Calculated properties

At the ωB97X-D3(BJ) level, gaseous Sb(CF3)⁺ (doublet, cation of: (trifluoromethyl)antimony) shows a Hirshfeld partial charge on antimony of 0.87 e, a Hirshfeld partial charge of the trifluoromethyl (CF₃) ligand of 0.13 e, a Hirshfeld spin density on Sb of 0.95 and a Hirshfeld spin population on the CF3 ligand of 0.05.

At the ωB97X-D3(BJ) level, gaseous SbFCl2⁻ (doublet, anion of: dichlorofluoroantimony) shows a Hirshfeld partial charge on antimony of 0.23 e, a Hirshfeld partial charge on fluorine of -0.30 e, a Hirshfeld atomic charge of each Cl of -0.47 e, a Hirshfeld spin density on Sb of 0.84, a Hirshfeld spin density on F of 0.05 and a Hirshfeld atomic spin population of each Cl of 0.05.

At the ωB97X-D3(BJ) level, gaseous SbH⁺ (doublet, cation of: antimony monohydride) shows a Hirshfeld partial charge on antimony of 0.98 e, a Hirshfeld partial charge on hydrogen of 0.02 e, a Hirshfeld spin density on Sb of 0.98 and a Hirshfeld spin density on H of 0.02.

At the ωB97X-D3(BJ) level, gaseous Sb(OMe) (name: methoxoantimony) shows a Hirshfeld partial charge on antimony of 0.21 e, a Hirshfeld charge of the OMe group of -0.21 e, a Hirshfeld spin density on Sb of 1.82 and a Hirshfeld spin density on the methoxy group of 0.18.

At the ωB97X-D3(BJ) level, gaseous SbS⁻ (triplet, anion of: antimony monosulfide) shows a Hirshfeld partial charge on antimony of -0.40 e, a Hirshfeld partial charge on sulfur of -0.60 e, a Hirshfeld spin density on Sb of 1.54 and a Hirshfeld spin density on S of 0.46.

At the ωB97X-D3(BJ) level, gaseous SbOF2⁺ (triplet, cation of: difluorooxoantimony) (remark: a ground state's spin is unsure) shows a Hirshfeld partial charge on antimony of 1.07 e, a Hirshfeld partial charge on oxygen of 0.26 e, a Hirshfeld atomic charge of each F of -0.17 e, a Hirshfeld spin density on Sb of 0.01, a Hirshfeld spin density on O of 1.98 and a Hirshfeld atomic spin population of each F of 0.01.

According to ωB97X-D3(BJ), gaseous SbCl2(SMe) (name: dichloro(methanethiolato)antimony) has a Hirshfeld partial charge on antimony of 0.43 e, a Hirshfeld atomic charge of each Cl of -0.18 e and a Hirshfeld charge on the methanethiolato ligand of -0.08 e.

At the ωB97X-D3(BJ) level, gaseous Sb(OH)2⁺ (singlet, cation of: dihydroxoantimony) shows a Hirshfeld partial charge on antimony of 1.06 e, a lowest Hirshfeld group charge among the hydroxyl ligands of -0.04 e and a highest charge on one hydroxyl ligand from Hirshfeld population analysis of -0.02 e.

At the ωB97X-D3(BJ) level, gaseous SbMe2⁺ (singlet, cation of: dimethylantimony) shows a Hirshfeld partial charge on antimony of 0.84 e and a net Hirshfeld charge of each methyl (CH3) ligand of 0.08 e.

According to ωB97X-D3(BJ), gaseous SbCl4⁻ (singlet, anion of: antimony tetrachloride) has a Hirshfeld partial charge on antimony of 0.38 e, a least positive chlorine partial atomic charge (Hirshfeld) of -0.44 e and a most positive chlorine Hirshfeld atomic charge of -0.25 e.

At the ωB97X-D3(BJ) level, gaseous Sb(SiMe3)2⁻ (singlet, anion of: bis(trimethylsilyl)antimony) shows a Hirshfeld partial charge on antimony of -0.47 e and a Hirshfeld charge on each trimethylsilyl ligand of -0.27 e.

According to ωB97X-D3(BJ), gaseous SbO2(OH)⁻ (doublet, anion of: hydroxodioxoantimony) has a Hirshfeld partial charge on antimony of 0.38 e, a lowest partial atomic charge (Hirshfeld) on a lone oxygen attached to the central antimony of -0.56 e, a most positive charge from Hirshfeld population analysis for a terminal oxygen attached to the antimony centre of -0.53 e, a total Hirshfeld charge on the hydroxido ligand of -0.29 e, a Hirshfeld spin density on Sb of 0.34 and a minimum Hirshfeld N_α − N_β for one terminal O on the central Sb of 0.27.

According to ωB97X-D3(BJ), gaseous Sb(vinyl)2⁺ (singlet, cation of: divinylantimony) has a Hirshfeld partial charge on antimony of 0.73 e and a Hirshfeld charge on each vinyl ligand of 0.14 e.